Calculated properties

NaCl-type GaN with 4.17% Sr and 4.17% Ge substitution on the cation sublattice, zero stress, one Ga<sub>44</sub>Sr<sub>2</sub>Ge<sub>2</sub>N<sub>48</sub> special quasirandom structure (SQS) | r2SCAN+rVV10 | cell volume per cation: 19.36 Å^3
polar orthorhombic (Pca21) HfO2 with La on 9.38% of the cation sites and V on 9.38% of the cation sites, stress-free, one quasi-random Hf26La3V3O64 cell, lowest unconstrained path found for polarization reversal in 32 formula units | r2SCAN+rVV10 (remark: the polar phase is strongly distorted) | transition-state cell volume normalised by the number of cation sites: 34.71 Å^3 | calculated band-gap energy (at the transition state): 2.1 eV